Calculated properties

Task: estimate the r²SCAN0 result for Sc8Si7O24(AsO4) (space group Cm).
Answer: ρ 3.53 g/cm³ and formation energy with respect to competing phases 57 meV/atom

Q: What does B3LYP give for triclinic Pb₇CrZr₈O₂₄ (space group P1)?
A: The volume is 15.1 Å³ per atom.

Task: estimate the r²SCAN result for Hf2MoSi2 (space group P4/mbm).
Answer: K_0 183 GPa

Task: estimate the r²SCAN result for a (001) slab of Ruddlesden-Popper dibarium stannate (space group I4/mmm).
Answer: EA (semi-local DFT) 0.58 eV and semi-local DFT ionization potential (IP) 3.98 eV

Task: estimate the r²SCAN result for cubic Ca₈O (space group Fm3̄m) (spin-unpolarized).
Answer: ρ 1.76 g/cm³, cohesive energy E_c 2.75 eV/atom and Fermi-level density of states 0.90 per eV per atom

Task: estimate the HSE06 result for orthorhombic BaMgO₂ (space group Cmcm).
Answer: calculated E_g 4.68 eV

Q: What does r²SCAN+rVV10 give for a (401) slab of monoclinic Rb₂InGe₄As₇ (space group Cm)?
A: The specific surface energy is 0.46 J/m2.

Task: estimate the the study of a defect (r²SCAN, against HSE06's band edges, with one trapped carrier's self-interaction removed) result for Ca(La) in rhombohedral Ba₃La₄O₉ (space group R3).
Answer: defect formation energy (DFE) with E_F at the center of the band gap, under defect-favoring growth conditions -0.41 eV

Task: estimate the r²SCAN result for ZrRu4Ga3 (space group R-3m).
Answer: calculated E_g 0.00 eV

Task: estimate the r²SCAN result for a (104) slab of tetragonal YMn₂Si₂ (space group I4/mmm).
Answer: specific surface energy 1.69 J/m2

Q: What does r²SCAN give for orthorhombic scandium monosilicide (space group Pnma)?
A: The net magnetic moment μ is 0.00 Bohr magnetons per atom.

Q: What does the study of doping limits (r²SCAN, against HSE06's band edges) give for monoclinic BaZnAs₂O₇ (space group P2₁/c)?
A: The n-type doping limit (E_CBM − E_F) is 0.93 eV and the p-type pinning energy relative to the VBM is 1.64 eV.

Q: What does r²SCAN give for rhombohedral LiGdS₂ (space group R3̄m) (remark: the magnetic order is undecided)?
A: The maximum local magnetic moment is 6.96 μB, the magnetisation μ_0M is 0.97 T and the energy of the lowest non-ferromagnetic order relative to the ferromagnetic state is -2 meV per magnetic atom.

Q: What does r²SCAN give for a (112̄0) slab of rhombohedral ZnGa₁₀O₁₆ (space group R3m)?
A: The specific surface energy is 1.41 J/m2.

Q: What does r²SCAN+rVV10, contact part give for triclinic FeIn₃Al₈Sb₁₂ (space group P1) (element: Fe)?
A: The Fermi contact hyperfine field at Fe is 3.1 T.

Task: estimate the r²SCAN+U+rVV10 result for monoclinic Li₄Mo₃O₈ (space group C2).
Answer: ρ 4.62 g/cm³ and formation energy with respect to competing phases 72 meV/atom

Q: What does r²SCAN+rVV10 give for trigonal AgBi₃Te₅ (space group P3m1)?
A: The volume is 32.3 Å³ per atom.

Task: estimate the r²SCAN result for monoclinic HfSi₂₉N₄₀ (space group Pm).
Answer: ρ 3.49 g/cm³, formation energy with respect to competing phases 24 meV/atom and cohesive energy E_c 6.04 eV/atom

Task: estimate the r²SCAN+rVV10 result for KScS2 (space group R-3m).
Answer: ρ 2.71 g/cm³ and cohesive energy E_c 4.88 eV/atom

Task: estimate the HSE06, as a correction to r²SCAN+rVV10 result for a (010) slab of orthorhombic Zn₃WN₄ (space group Pmn2₁) (atoms: as cut).
Answer: ionization energy (HSE06) 5.47 eV and HSE06 electron affinity 1.60 eV

Task: estimate the r²SCAN+rVV10 result for orthorhombic NiAu(CN)₄ (space group Cmcm).
Answer: ρ 3.67 g/cm³, formation energy with respect to competing phases 598 meV/atom and cohesive energy E_c 5.30 eV/atom

Task: estimate the HSE06 result for monoclinic MgAlSiN₃ (space group Cc).
Answer: calculated E_g 5.17 eV

Task: estimate the RPBE result for a (531̄) slab of monoclinic Ni₄B₃ (spin-unpolarized).
Answer: workfunction 4.85 eV

Q: What does r²SCAN+U give for tetragonal ZrVO₄ (space group I4₁/a) (remark: the magnetic order is undecided)?
A: The maximum local magnetic moment is 0.76 μB, the magnetisation μ_0M is 0.18 T and the energy of the lowest non-ferromagnetic order relative to the ferromagnetic state is 1 meV per magnetic atom.

Task: estimate the r²SCAN result for monoclinic Pt₁₅AgB₁₆ (space group Cm).
Answer: calculated E_g 0.00 eV

Task: estimate the PBEsol result for hexagonal Nb₄GaC₂ (space group P6₃/mmc).
Answer: net magnetic moment μ 0.00 Bohr magnetons per atom

Q: What does r²SCAN give for a (132) slab of orthorhombic Rh₄SnSb (space group Cmcm)?
A: The molecular H₂O adsorption energy (DFT, r2SCAN) is -0.53 eV.

Task: estimate the r²SCAN result for a (110) slab of orthorhombic Cu₃NbTe₂S₂ (space group Cmm2) (remark: may be polar).
Answer: specific surface energy 0.58 J/m2

Task: estimate the r²SCAN+rVV10 result for a (101̄) slab of triclinic SbTe₂F₆ (space group P1̄).
Answer: specific surface energy 0.16 J/m2

Q: What does r²SCAN give for the (100) surface of Lu2CdSe4 (space group Fd-3m) (remark: may be polar)?
A: The specific surface energy is 0.68 J/m2.

Q: What does r²SCAN give for a (213̄0) slab of wurtzite aluminium nitride (space group P6₃mc)?
A: The specific surface energy is 2.53 J/m2.

Task: estimate the band alignment in G0W0 (on r²SCAN's bands) result for a (010) slab of liberite (lithium beryllium silicate).
Answer: G0W0 ionization potential of the most stable surface 9.19 eV and electron affinity from one-shot GW -0.66 eV